Calculated properties

| Formula | Space group | Case | Functional | Density of states within about 0.4 eV of the Fermi energy [states/eV per atom] |
|---|---|---|---|---|
| Y4GaAsS2 | P2/m | neutral Ga-on-S antisite (site 1 of 2), 32-atom cell | r2SCAN+D3(BJ) | 0.381 |